First-principles data

[r2SCAN+rVV10//rev-vdW-DF2] reaction Al(CH3CH(CH2)CH3)3* → Al(CH3CH(CH2)CH3)2* + CH3CH(CH2)CH3* on Al-terminated RuAl(100) precovered with 2.5 (Cp) per nm², simulation cell of 1.61 nm² in the surface plane (remark: the same calculation in rev-vdW-DF2 missed its lab check on clean surfaces' barriers; the clean surface was searched harder than the layer; it binds differently on the clean surface): TS energy shift, covered minus clean surface, gas-referenced = 0.72 eV
[ωB97M-V//ωB97X-D3(BJ)] gaseous S(OiPr)2, name: diisopropoxosulfur: S 3p character of the added electron's orbital in the geometry-optimised anion = 57 %, O 2p character of the added electron's orbital in the geometry-optimised anion = 35 %, √⟨r²⟩ of the excess-electron orbital at the anion's equilibrium structure = 1.8 angstrom
[r²SCAN] interphase-boundary diffusion of Th along coincidence-matched Ir(111)/Al-terminated α-Al2O3(0001), commensurate 3:1 interface supercell, rotated 30°, Al2O3 strained -1.1%/-1.1% (remark: this method missed its lab check; an idealized interface; the cell's two interfaces act on each other across the thin layer): E_seg relative to the most stable bulk Ir site (negative = bound) = -3.32 eV
[optB88-vdW//rev-vdW-DF2] reaction MoH2(EtCp)2* + H* → MoH(EtCp)2* + H2* on Mo(110) precovered with 9.1 H per nm², simulation cell of 1.75 nm² in the surface plane (remark: the same calculation in rev-vdW-DF2 missed its lab check on clean surfaces' barriers; an adsorbate's ring lies on the surface, and has nearly left its metal; the barrier may be too high, as the path starts above the reactants' lowest state): ΔE‡ from the separately adsorbed reactants = 2.33 eV
[PBEsol with a finer k-mesh on r2SCAN+rVV10 geometries] a shorted capacitor of polar (Pca21) ZrO2 (111) between Ru(0001) electrodes, 6 cation planes thick, hcp Ru strained to fit the film, abrupt single-domain model, polarization counted from cubic fluorite, with 1/2 F added for each outermost cation at its top interface, at the top electrode (remark: the same calculation in r2SCAN+rVV10 missed its lab check; rough, as the potential in the film isn't linear; includes any change in the interface's bonding): change in electron barrier height on polarisation reversal (pointing away from the electrode minus towards it) = -0.22 eV
[RPBE + harmonic transition-state theory on rescaled r2SCAN geometries and vibrations] Ta (Im-3m), P migration by the interstitial mechanism, under 1 bar each of PH3 and H2, as if the solution stayed dilute and no compound formed (remark: not checked against measurements; beyond the dilute limit, so only a formal value): log10 P (permeability in atoms/m/s, T = 800 °C) = 17.3
[HSE06] oxygen vacancy with added NH near the interface of orthorhombic HfO2(100) on amorphous SiO2, d = 0.7 Å from interface 1, in the o-HfO2 region (remark: one site in one model; the passivant doesn't stay bonded at the defect; its depth differs with its charge): net spin moment, q = +4 = 0.00 Bohr magnetons
[DD-r2SCAN] GaAs (gallium arsenide), complex of a B atom occupying a Ga lattice site and an As monovacancy, net magnetization 0 μB (q = +3), 1 μB (q = +2) (remark: one charge is never the lowest (negative U); such barriers missed their lab check, and real ones can be far lower): E_b,p (classical, CC diagram, q = +2 before capture) = 0.01 eV
[r²SCAN] amorphous gallium-zinc oxide (2:1 Ga:Zn), O atom (bonded to 2 Ga and 1 Zn; 3.15 Å from the defect) at an O vacancy holding two H (charge +2; as one H on metal and a hydroxyl; the missing O was bonded to 2 Ga and 2 Zn; nearest metals Ga at 1.7 Å, Ga at 2.3 Å, Zn at 2.4 Å, Zn at 2.5 Å and Ga at 3.5 Å) (remark: not checked against measurements; a learned potential made the glass; without the cell's charged background, about 0.2 eV higher per unit of positive charge; with the core hole its sign may differ): ΔE_B(O 1s, initial state) with respect to the pristine-film O average = 0.26 eV, ΔE_B(O 1s, initial state) with respect to the same site in the defect-free cell = 0.47 eV
[LAK on r2SCAN geometries] non-crystalline InGaZnO4 formed by cooling at 270 kelvin per picosecond, Ga atom (bonded to 4 O; 3.21 Å from the defect) at an O vacancy with one H 3.6 Å away (charge -1; as H on metal; the missing O was bonded to 2 In and 1 Ga; the metals nearest to the vacant site are Zn at 1.5 Å, In at 1.9 Å, Zn at 2.1 Å, Zn at 2.6 Å and Ga at 3.0 Å) (remark: such values missed their lab check; a learned potential made the glass; metals trap two of the electrons, and in HSE06 such forms are almost never as stable as charge +1; includes a lasting rearrangement of the glass): ⁷¹Ga quadrupolar coupling constant C_Q = 20.6 MHz
[r2SCAN on r2SCAN+rVV10 geometries] β-Si3N4(0001) (6.0 NH2/nm², 6.0 NH/nm²), C atom (in a molecule with no bond to the surface; bonded to H, 2 C and Ru; one of 5 alike) of intact adsorbed (2,4-dimethylpentadienyl)(ethylcyclopentadienyl)ruthenium, θ = 0.67 nm⁻²: initial-state Bader charge of C (no core hole) = -0.11 e, q_Bader(C) with the core hole (hole charge included) = -1.21 e, increase in the adsorbate's Bader electron population with the core hole (an overestimate of the charge transfer) = 0.05, max–min spread in initial-state C 1s chemical shifts among like atoms = 0.30 eV
[HSE06 on r2SCAN geometries] amorphous In-Ga-Zn-O (In:Ga:Zn = 2:1:1), O atom (neighbours In at 2.10 Å (which has 6 O), In at 2.22 Å (4 O), In at 2.32 Å (6 O), In at 2.36 Å (6 O); 2.91 Å from the defect) at an O vacancy with one H 2.4 Å away (charge 0; as H on metal; the missing O was bonded to 1 In and 2 Ga; the metals nearest to the vacant site are In at 1.8 Å, In at 2.4 Å, Ga at 2.6 Å, Zn at 3.0 Å and Ga at 3.5 Å) (remark: not checked against measurements; a learned potential made the glass; this form is never the stable one in HSE06): oxygen-17 isotropic hyperfine coupling (HFC) = -65.0 MHz, smallest-magnitude ¹⁷O A-tensor principal component = -40.0 MHz, intermediate-magnitude principal component of the oxygen-17 hyperfine interaction = -41.0 MHz, principal ¹⁷O HFCC (largest in magnitude) = -113 MHz